ordered InSb0.5As0.5 in P-4m2, tetragonal was studied in PET-OMAD-S (machine-learned potential), where its highest zone-centre vibration of the computed cell equals 198.6 cm⁻¹ and its energy of mixing from InSb and InAs in the F-43m structure equals 17.16 meV/atom. Measurements on SiO2 (phase not stated) find a mean surface energy of 0.287 J/m² (surface free energy in vacuo). The (100) facet of alpha-cristobalite SiO2 in P4_12_12, tetragonal (film thickness 5.1 Å) was studied in PET-OMAD-S (machine-learned potential), where its surface energy equals 0.7 J/m². The (001) facet of rutile-type PdF2 (film thickness 3.5 Å) was studied in GGA-PBE (remark: doubtful), where its density of states within about 0.2 eV of the Fermi level equals 0.461 states/eV per atom. A neutral Bi-on-Sb antisite defect in a sheet of BiSbTe3 (relative to the pure elements, supercell of 20 atoms) was studied in PBE+D3(BJ), where its formation energy equals -0.3 eV. Within GGA-PBE, the (110) facet of chalcopyrite CuInTe2 (film thickness 8.7 Å) is found to have an electron affinity of 3.9 eV. A Mn substitutional on Li in tetragonal LiInO2 (sublattice concentration 1/8) was studied in GGA-PBEsol, where its substitution energy equals 2.9 eV. A Cd substitutional on Al (next to 8 Al and 4 Ga) in ordered Ga0.5Al0.5 in Pm, monoclinic (sublattice concentration 1/16) was studied in GGA-PBEsol, where its lattice constant a equals 4.906 Å, its lattice constant b equals 3.030 Å, its lattice constant c equals 9.470 Å, its mean distance from the doped site to its 12 nearest neighbours equals 2.940 Å and its change in volume per atom equals 1.314 %. ordered TiGe0.5Si1.5 in C2, monoclinic was studied in GGA-PBEsol, where its density of states within about 0.2 eV of the Fermi level equals 0.368 states/eV per atom. A 2D slab of Hf2ZrSe4S2 was studied in GGA-PBE, where its ionization energy equals 5.6 eV. A C substitutional on N in sinoite (Si2N2O) (sublattice concentration 1/12) was studied in SevenNet-l3i5+D3(BJ) (machine-learned potential), where its substitution energy equals 3.6 eV. Within GGA-PBE, a Ge substitutional on N (next to 5 Sc and 1 Y) in YSc2N3 in Cmcm, orthorhombic (sublattice concentration 1/12) is found to have a lattice constant a of 4.741 Å, a lattice constant b of 14.28 Å, a lattice constant c of 4.743 Å, a mean distance from the doped site to its 6 nearest neighbours of 2.551 Å and a change in volume per atom of 5.732 %. GaAlPAs in R3m, rhombohedral was studied in r²SCAN, where its lattice constant a equals 3.936 Å and its lattice constant c equals 19.29 Å.